Calculated properties

amorphous GaZnO_x (Ga/Zn = 2/1), Ga atom (bonded to 5 O at 1.86 to 2.15 Å), non-defective cell, melt-quench realization 5 | r2SCAN with semicore states (remark: such values missed their lab check; a learned potential made the glass) | C_Q (e²qQ/h) of ⁷¹Ga -8.7 MHz
amorphous InZnO_x (In/Zn = 1/3), In atom (bonded to 5 O; 3.58 Å from the defect) at interstitial H (charge +1; as a hydroxyl; nearest metals Zn at 2.3 Å, Zn at 2.4 Å, In at 2.7 Å, Zn at 2.9 Å and Zn at 3.2 Å) | HSE06 on r2SCAN geometries (remark: such values missed their lab check, which had only other elements; a learned potential made the glass; includes a lasting rearrangement of the glass) | ¹¹⁵In quadrupole coupling C_Q (eQV_zz/h) 68 MHz
alpha-Al2O3 in R-3c, Ge on Al's site next to Zn on Al's site, charge -1, spin 1/2, about C3 symmetry, nucleus: Al with 6 O at 1.83 to 1.99 Å, 2.82 Å from the atom with the most spin, mean of 3 alike | HSE06 (remark: this charge is never the stable one; the isotropic part lacks core polarization) | isotropic hyperfine parameter a for ²⁷Al -4.18 MHz | ²⁷Al dipolar hyperfine coupling b (A∥ = a_iso + 2b) 0.49 MHz
a single Os adatom on bare β-Si3N4(0001) | r2SCAN+rVV10 (remark: the surface is metastable, as it has a lower form) | adatom–N bond length (shortest) at the most stable site 2.03 Å | adsorption height at the most stable site, measured from the clean surface's topmost atom 0.29 Å | net atomic charge from Bader analysis at the most stable site 0.43 e | adatom local spin magnetic moment, magnitude, by Hirshfeld analysis at the energetically most favourable site 1.70 μ_B
TaI5 adsorbed on the Si-terminated (10-12) face of TaSi2 after preadsorption of 3.9 N(CH3)2 species per nm², in-plane cell area 1.53 nm² | rev-vdW-DF2 (remark: a rough estimate, and no saddle) | energy barrier for the molecule to penetrate the adlayer, relative to the gas phase 1.43 eV
initially bare amorphous HfO2, then modified (O replaced by 2 Cl: 5.0 per nm²), recoil ejection of HfCl3 from the surface, kick along the outward normal to the group HfCl3 as a whole, which has 1 Hf-O and 2 Hf-Cl bonds to the surface and whose Hf lies 1.94 Å below the highest atom, 1.19 nm² cell at 0 K, one trajectory after a recoil of 2.429 eV, the departing fragment being the kicked atoms with any ligands that hung on them, less any that have broken away | r2SCAN molecular dynamics (remark: may be off, as the trajectory didn't conserve energy well; a learned potential made the glass) | local magnetic moment of the ejected fragment (atomic spheres) at 41.04 fs 0.00 μ_B | local magnetic moment of the ejected fragment (atomic spheres) at 92.04 fs 0.00 μ_B | local magnetic moment of the ejected fragment (atomic spheres) at 152.04 fs 0.00 μ_B | local magnetic moment of the ejected fragment (atomic spheres) at 239.04 fs 0.00 μ_B | local magnetic moment of the ejected fragment (atomic spheres) at 356.03 fs 0.00 μ_B | local magnetic moment of the ejected fragment (atomic spheres) at 500.03 fs 0.00 μ_B
the gas-phase protolysis PtCl2(CO)2 + H2O2 → Pt(OOH)Cl(CO)2 + HCl | transition-state theory with Eckart tunneling on CCSD(T)//ωB97X-D3(BJ) (remark: the same calculation in ωB97M-V missed its lab check on rates; its basis overbinds saddles with such heavy atoms, so the barrier is probably too low) | log10 k_HPL at 100 °C (k in cm³/molecule/s) -24.5 | log10 k_HPL at 200 °C (k in cm³/molecule/s) -22.5 | log10 k_HPL at 300 °C (k in cm³/molecule/s) -21.1 | log10 k_HPL at 400 °C (k in cm³/molecule/s) -20.1
Ta(CH3OH)(CH3O)3N(ads) → Ta(CH3O)3N(ads) + CH3OH(ads) on ε-TaN(10-11) (N termination) | RPBE//rev-vdW-DF2 (remark: this method puts whole depositions too far uphill) | reaction energy with each species adsorbed separately -0.84 eV
In-Ga-Zn oxide (amorphous, 2:1:2 metal atomic ratio), O atom (bonded to 1 In and 2 Zn; 2.87 Å from the defect) at interstitial H (charge +1; as a hydroxyl; nearest metals Zn at 2.3 Å, Ga at 2.5 Å, Zn at 2.5 Å, In at 2.7 Å and Ga at 2.9 Å) | r2SCAN (remark: not checked against measurements; a learned potential made the glass; without the cell's charged background, about 0.2 eV higher per unit of positive charge; with the core hole its sign may differ) | initial-state O 1s binding energy relative to the average for oxygen in the defect-free film -0.25 eV | O 1s BE shift (initial state only, same atom, defective minus pristine) 0.01 eV
cobalt substituting for molybdenum at the (211) twin boundary in C11b MoSi2, on the most open Mo site of the GB, 1 solute/0.85 nm² | r2SCAN (remark: not checked against measurements) | impurity segregation energy with respect to a substitutional lattice site in bulk MoSi2 (negative if bound) -0.16 eV
Mg/Nb co-substituted Hf0.5Zr0.5O2 (monoclinic, P21/c) with cation fractions of 6.25% and 12.5%, respectively, stress-free, Hf13Zr13Nb4Mg2O64 SQS supercell, one configuration | HSE06 on r2SCAN+rVV10 geometries (remark: not checked against measurements) | calculated bandgap energy (counting any defect levels) 4.57 eV
gas-phase adduct of ReCl5 with SiHCl3 preceding the silylation step that forms Re(SiCl3)Cl4 and HCl, multiplicity = 3 | ωB97X-D3(BJ) | ΔS(298 K, 1 bar) relative to separated reactants -138.1 J/(mol K) | sum of Hirshfeld atomic charges Σq over the fragment from reactant 1 0.04 e | excess of spin-up over spin-down electrons on the first reactant's atoms 2.00